LAK on r2SCAN geometries predicts that an O atom (bonded to 2 In and 1 Ga; 2.94 Å from the defect) at an O vacancy holding one H (charge +1; as H on metal; the missing O was bonded to 3 In and 1 Zn; nearest metals Zn at 2.0 Å, In at 2.0 Å, In at 2.7 Å, In at 3.1 Å and Ga at 3.3 Å) in a-InGaZnO4 cooled at a rate of 3 × 10¹² K/s (remark: such values missed their lab check; a learned potential made the glass) has a ¹⁷O NMR quadrupolar coupling parameter C_Q of 5.11 MHz.